Calculated properties

DFT (PBEsol) gives VGa2F4 (#139) (remark: without LO-TO splitting) a highest Γ-point phonon frequency of 559 1/cm.